Compound & Functional & Remark & Result \\
\hline
Hf adatom on Al(110) & PBEsol & the same calculation in r2SCAN+rVV10 missed its lab check on barriers; the adatom is metastable, as it's lower once it enters or rearranges the surface; it may sink or react before it hops & hopping diffusion barrier in the easiest direction 2.084 eV \\
single Na atom adsorbed on the H-passivated Si(100)-2×1 surface with one H per dimer atom & rev-vdW-DF2 & the same calculation in r2SCAN+rVV10 missed its lab check on barriers & hopping diffusion barrier in the easiest direction 0.099 eV; hopping diffusion barrier in the second easiest direction 0.342 eV \\
Au adatom on Mo(100) & RPBE & the same calculation in r2SCAN+rVV10 missed its lab check on barriers & hopping diffusion barrier in the easiest direction 0.327 eV; hopping diffusion barrier in the second easiest direction 0.387 eV \\